r2SCAN predicts that Cu31Ba16NaO32 (0 1 0) in C2/m, #12 (remark: may be polar) has a surface energy of 0.68 J/m2.